According to DFT (PBEsol), BeAgAuGeO4 (I-4) (remark: doubtful: the cell and its end members may not have kept one structure) has an E_mix (ref. BeAg₂GeO₄ and BeAu₂GeO₄, both I4̄) of -3.103 meV atom⁻¹.